DFT results

At the r²SCAN+rVV10 level, ThS2Br2 [C2/m, no. 12] shows a nearest neighbours (S–S) of 2.09 Å, a nearest neighbours (Th–S) of 2.83 Å and a nearest neighbours (Th–Br) of 2.93 Å.